Computed values

[r²SCAN+rVV10] triclinic C9H10ClNO3S (No. 2): electron occupation of the 2p subshell per carbon atom = 2.8, C 2p-band center vs. VBM (occupied states) = -4.39 eV, electron occupation of the 1s subshell per hydrogen atom = 0.7, H 1s-band center vs. VBM (occupied states) = -5.26 eV, electron occupation of the 2p subshell per oxygen atom = 4.7, O 2p-band center vs. VBM (occupied states) = -3.37 eV